Simulation summary

| Compound | Theory | Work of separation [J/m²] | Shortest distance across [Å] | Interface dipole [eV] |
|---|---|---|---|---|
| AgCl (100) (Fm-3m)/CaSnO3 (010) (Pnma) | r2SCAN+rVV10 | 1.32 | 2.30 | -0.0835 |